With r2SCAN+rVV10, we obtain for a 2D sheet of monoclinic Bi3Ga2SbTe9 in Cm (layer count 2) an average nearest-neighbour interatomic distance of 2.856 Å, a distance between the outermost atomic planes of 18.64 Å and an average interlayer spacing of 10.69 Å. With hybrid DFT (HSE06), we obtain for orthorhombic Cd2HgS3 in Cmc2_1 a compression modulus of 59 GPa. With DFT (r2SCAN), we obtain for the (100) surface of NaCoF3 in Pnma (5.6 Å film) (remark: not the ground state) a maximum atom-resolved spin moment of 2.614 Bohr magnetons. With DFT (LDA), we obtain for the (100) surface of GeSiCSn in Pmm2 (16.2 Å film) a DOS near E_F (about ±0.2 eV) of 0.127 states/eV per atom. Calculations on a (101) film of Ta3WMn2 (about 12 Å thick ({310} on the underlying cubic axes), with Cr for the outermost Mn) with HISS yield a computed VBM–CBM gap of 0.00 eV. Calculations on monoclinic AuC2Nb4Sn in C2/m with DFT (r2SCAN) yield a volume of 15.4 A^3/atom. Calculations on Sb substituting for S (site 2 of 2) in YPS in Pnma (1 in 16) with DFT (r2SCAN) yield a unit cell dimension a of 5.410 Å, a b-axis length of 5.366 Å, a c lattice constant of 16.80 Å, an average distance from the dopant site to its 5 nearest neighbors of 2.959 Å and a per-atom volume change ΔV/V_0 of 1.542 %. With hybrid DFT (HSE06), we obtain for the (101) surface of Nb5VW4 in P4/mmm (12.5 Å film) an E_vac − E_F of 3.78 eV. With optPBE-vdW, we obtain for tetragonal Br5Cs2FRe in I4mm (remark: not the ground state; doubtful: it includes the strain energy of another functional's geometry) a heat of formation of -1.54 eV per atom. Calculations on In2AlGa3Te5Se in Cm with HSE06+D3 yield an average distance from Ga to its 4 nearest neighbors of 2.616 Å and an average distance from Al to its 4 nearest neighbors of 2.645 Å. With HISS, we obtain for a (110)-oriented surface of monoclinic Hg2InSe in C2/m (film 7.8 angstroms in thickness) a conduction band minimum below the vacuum level of 3.82 eV. With DFT (PBEsol), we obtain for a (100)-oriented surface of orthorhombic Pb2SeTe in Pmn2_1 (film 9.1 angstroms in thickness) an E_vac − E_VBM of 4.65 eV. With HSEsol, we obtain for Y2PtZn3 in Pmm2 a DOS near E_F (about ±0.4 eV) of 0.518 states/eV per atom. With hybrid DFT (HSE06), we obtain for a (100)-cut slab of AgGaS4Zn2 (~11 Å thick ({110} of the parent tetragonal lattice), outermost S replaced by Se) an E_vac − E_VBM of 6.38 eV. Calculations on substitutional Pb on the Ga site (PbGa) in hexagonal BaGa2Ir in P6_3/mmc (on 1 of 16 sublattice sites) with r2SCAN+rVV10 yield a substitution energy of 0.59 eV. With hybrid DFT (HSE06), we obtain for a neutral B vacancy (VB) (site 2 of 4) in orthorhombic B6FeNi5 in Amm2 (36-atom cell, μ_i = μ_i(pure element)) (remark: doubtful: it includes the strain energy of another functional's geometry) a defect formation energy of 0.42 eV. Calculations on a neutral Cu vacancy (VCu) in orthorhombic CoCuNiO4 in Imma (28-atom supercell) with DFT (r2SCAN) yield a total magnetization of the cell of 1 Bohr magnetons and a maximum atom-resolved spin moment of 0.582 Bohr magnetons. Calculations on orthorhombic AsCaMn2N in Cmcm with DFT (r2SCAN) yield a unit cell dimension a of 3.763 Å, a b-axis length of 11.66 Å and a c lattice constant of 7.258 Å. With r2SCAN+rVV10, we obtain for a (110)-oriented surface of cubic Cr2MnV in F-43m (film 8.0 angstroms in thickness) (remark: doubtful: the run may have ended in a false, metastable or unconverged electronic or spin state) a DOS near E_F (about ±0.2 eV) of 0.677 states/eV per atom, a spin polarisation in the vicinity of the Fermi level of 14.46 % and a maximum atom-resolved spin moment of 3.641 Bohr magnetons. Calculations on substitutional P on the O site (PO) (site 3 of 3) in monoclinic Na2O3Te in P2_1/c (on 1 of 24 sublattice sites) with B3LYP yield a computed max. energy gap near E_F of 2.261 eV, a computed E_LUMO − E_HOMO of 1.937 eV, a total magnetization of the cell of 1 Bohr magnetons and a maximum atom-resolved spin moment of 0.488 Bohr magnetons. Calculations on Pd substituting for Fe in L12 Fe3Ga in Pm-3m (1 in 24) with DFT (PBEsol) yield a DOS near E_F (about ±0.4 eV) of 0.693 states/eV per atom, a spin polarisation in the vicinity of the Fermi level of -23.58 %, a total magnetization of the cell of 53.16 Bohr magnetons and a maximum atom-resolved spin moment of 2.421 Bohr magnetons. Calculations on the (110) surface of Y5PdTe4 in I4/m (13.4 Å film) with PET-MAD-S 1.6 (machine-learned potential) yield a surface energy per unit area of 0.51 J m⁻². With DFT (LDA), we obtain for a sheet of NbW4S8Se2 in Cm (1 layer) a DOS near E_F (about ±0.2 eV) of 0.262 states/eV per atom. Calculations on tetragonal GaMnSn in I4/mmm with PET-OMat-S (machine-learned potential) yield a lowest zone-centre optic mode frequency (negative when imaginary) of 73.98 cm^-1.